Calculated properties

[a mean-field microkinetic model on rev-vdW-DF2 (worse than guessing on published processes)] thermal ALD of NiAl on Al-terminated NiAl(100) from Ni(CH2CHCH2)Cp, then AlH3(N(CH3)3), doses: 10 Pa for 2 s then 100 Pa for 10 s, with 5 s purges (remark: this model missed its lab check; growth from the precursor alone may be false; the precursor already loosens a ligand as it lands; the model has no sink for the precursor's carbon, so any that stays limits growth; saturation is unsure, as dense layers rebuild the surface; by-products leave only because the model's crowding weakens their binding; the cycles deposit an excess of the co-reactant's metal, off the film's composition, with solid Al4C3 favoured; the co-reactant alone keeps depositing its own metal): net Al growth per cycle (100 °C) = 640 atoms/nm², net Ni growth per cycle (100 °C) = 0.18 atoms/nm²
[a mean-field microkinetic model on rev-vdW-DF2 (worse than guessing on published processes)] thermal ALD of Ni2Al3 on Al-terminated Ni2Al3(10-11) from Ni(acac)2, then AlH3(N(CH3)3), doses: 10 Pa for 2 s then 100 Pa for 10 s, with 5 s purges, acac: acetylacetonate (remark: this model missed its lab check; the precursor already loosens a ligand as it lands; the model has no sink for the precursor's carbon, so any that stays limits growth; saturation is unsure, as dense layers rebuild the surface; the cycles deposit an excess of the co-reactant's metal, with solid Al2O3 favoured; the co-reactant alone keeps depositing its own metal): net Al growth per cycle (100 °C) = 6700 atoms/nm², net Ni growth per cycle (100 °C) = 0.070 atoms/nm², net Al growth per cycle (200 °C) = 1.5e+06 atoms/nm², net Ni growth per cycle (200 °C) = 0.00 atoms/nm², net Al growth per cycle (300 °C) = 1.1e+07 atoms/nm², net Ni growth per cycle (300 °C) = 0.00 atoms/nm²
[a mean-field microkinetic model on rev-vdW-DF2 (worse than guessing on published processes)] ZrF4 → Al(CH3)2Cl → H2 thermal ALD cycle for ZrAl3 on Al-terminated D0₂₃-ZrAl3(110), doses: 10 Pa for 2 s then 100 Pa for 10 s then 100 Pa for 10 s, with 5 s purges (remark: this model missed its lab check; whether it grows is reversed if a metal atom can join or leave the film with one halogen; saturation is unsure, as dense layers rebuild the surface; no growth of ZrAl3, with solid ZrC favoured; that may be false, as this functional puts deposition too far uphill; growth may be false, as a reactant would probably just condense): net Al growth per cycle (100 °C) = 0.00 atoms/nm², net Zr growth per cycle (100 °C) = 0.00 atoms/nm²
[a mean-field microkinetic model on r2SCAN+rVV10//rev-vdW-DF2 (worse than guessing on published processes)] thermal ALD of RuAl on Al-terminated RuAl(100) from Ru(acac)3, then Al(CH3CH(CH2)CH3)3, doses: 10 Pa for 2 s then 100 Pa for 10 s, with 5 s purges, acac: acetylacetonate (remark: this model missed its lab check; the model has no sink for the precursor's carbon, so any that stays limits growth; saturation is unsure, as dense layers rebuild the surface; the cycles deposit an excess of the co-reactant's metal, off the film's composition, with solid Al2O3 favoured; the co-reactant alone keeps depositing its own metal; not yet steady): net Al growth per cycle (200 °C) = 400 atoms/nm², net Ru growth per cycle (200 °C) = 2.2 atoms/nm²
[a mean-field microkinetic model on r2SCAN+rVV10//rev-vdW-DF2 (worse than guessing on published processes)] thermal ALD of CuAl2 on Al/Cu-terminated θ-CuAl2(101) from [Cu(iPr-amd)]2, then Al(CH3)3, then H2, doses: 10 Pa for 2 s then 100 Pa for 10 s then 100 Pa for 10 s, with 5 s purges, iPr-amd: N,N'-diisopropylacetamidinate (remark: this model missed its lab check; growth from the precursor alone may be false; the precursor already loosens a ligand as it lands; the model has no sink for the precursor's carbon, so any that stays limits growth; saturation is unsure, as dense layers rebuild the surface; self-limited growth, off the film's composition, with solid C favoured): net Al growth per cycle (100 °C) = 0.00 atoms/nm², net Cu growth per cycle (100 °C) = 0.89 atoms/nm²